Simulation summary

compound  symmetry  system  functional  cell volume per atom [Å³ per atom]
CoP$_{2}$U  P4/nmm  +3% strain applied along the [001] axis  PET-OMat-S (machine-learned potential)  15.8
I$_{4}$K$_{2}$Pb  Imma  -  DFT (PBEsol)  41.5
Ba$_{3}$Sn$_{4}$Zn$_{2}$  C2/m  under biaxial strain of +1% in the (001) plane  r2SCAN meta-GGA  33.4
Ba2Sc2O5  Pbam  at 8 GPa  rigid-ion Morse (force field)  14.6
Au$_{4}$PtY  F$\bar{4}$3m  -  WC  18.6
Pd$_{3}$W  P4/mmm  -  r2SCAN meta-GGA  15.1
Cl$_{6}$MgZn$_{2}$  C2/m  -  rVV10  21.9
GaN$_{3}$SiSn  Cc  -  MACE-MPA-0 (machine-learned potential)  13.2